DFT results

## NaZnP (space group P6₃/mmc)
GGA-PBE results
net moment: 0.00 μB/atom

## Cs₄CoO₂I (space group Immm)
r²SCAN results
net moment: 0.00 μB/atom

## manganese(II) metaphosphate (space group C2)
r²SCAN+rVV10 results
net moment: 0.00 μB/atom

## TlFeBr3 (space group Imma)
r²SCAN+U+rVV10 results
net moment: 0.00 μB/atom

## Co₃CrI₈ (space group Cc)
r²SCAN+U+rVV10 results
net moment: 0.00 μB/atom

## GdRu₆SnC₂ (space group Fm3̄m)
r²SCAN results
net moment: 0.70 μB/atom

## Mg₃Hf₂O₇ (space group P1̄)
HSEsol results
net moment: 0.00 μB/atom

## CsKFe2O4 (space group P21)
r²SCAN results
net moment: 0.00 μB/atom

## barium oxide (space group Cmcm)
r²SCANh results
net moment: 0.00 μB/atom

## FrSrSb (space group P4/nmm)
r²SCAN+rVV10 results
net moment: 0.00 μB/atom

## LuHS₂ (space group P2₁/m)
r²SCAN results
net moment: 0.00 μB/atom

## K₂NaSb (space group P6₃/mmc)
r²SCAN+rVV10 results
net moment: 0.00 μB/atom